Simulation summary

With PBEsol, we obtain for AgTlTe (Pnma, no. 62) (under biaxial strain of +0.8% in the (001) plane) a strain energy of 0.289 meV per atom and an average of the two in-plane principal stresses (tension taken as positive) of 0.211 GPa.